Computed values

According to transition-state theory with Eckart tunneling on ωB97M-V//ωB97X-D3(BJ), the gas-phase protolysis NiCp2 + CH3OH → Ni(CH3O)Cp + CpH (remark: this method missed its lab check on rates) has a log₁₀[k_∞(100 °C)/(cm³ molec⁻¹ s⁻¹)] of -27.1, a log₁₀[k_∞(200 °C)/(cm³ molec⁻¹ s⁻¹)] of -24.3, a log₁₀[k_∞(300 °C)/(cm³ molec⁻¹ s⁻¹)] of -22.4 and a log₁₀[k_∞(400 °C)/(cm³ molec⁻¹ s⁻¹)] of -21.0. At the ωB97X-D3(BJ) level, the reactant complex of the gas-phase ligand exchange Cu(Me-amd) + SiH2Cl2 → CuCl + SiH2ClN(C(CH3)(NCH3))(CH3) (singlet; Me-amd: N,N'-dimethylacetamidinate) shows an entropy relative to the separated reactants at 298 K and 1 bar of -160.0 J/(mol K), a copper–silicon interatomic distance for the additional bond joining the reactants of 2.28 Å, a Mayer bond order (MBO) of the additional Cu–Si bond linking the reactants of 0.61, a copper–hydrogen interatomic distance for the additional bond joining the reactants of 1.55 Å, a Mayer bond order (MBO) of the additional Cu–H bond linking the reactants of 0.44 and a net Hirshfeld charge on the first reactant moiety of 0.08 e. At the rev-vdW-DF2//r²SCAN+rVV10 level, the reaction Zr* + 4 F* + 2 Zn(C2H5)2(g) → Zr vacancy + ZrF2(C2H5)2(g) + 2 ZnF(C2H5)(g) at a top Zr atom (originally bonded to 6 F) on β-ZrF4(100) surface (1.54 nm² surface cell) (remark: r2SCAN+rVV10 missed its lab check on which materials etch) shows an energy change of the overall reaction per etched atom of 4.93 eV. According to transition-state theory on ωB97M-V//r²SCAN+rVV10, the reaction O-H* + Hf(MeCp)2Me(OMe) → O-Hf(MeCp)2Me* + MeOH (Hf(MeCp)2Me(OMe) = methoxo(methyl)bis(methylcyclopentadienyl)hafnium) on amorphous WO3, OH coverage 4.1 nm⁻² (native WOx model) (1.46 nm² periodic slab, gas held at 10 Pa) (remark: not checked against measurements; an upper limit; one patch of a glass that a learned potential made) has an E_a for desorption of the gaseous product (Arrhenius, 250 °C) of 0.50 eV and a log10 k in s⁻¹ for the product desorption step at 250 °C of 12.5.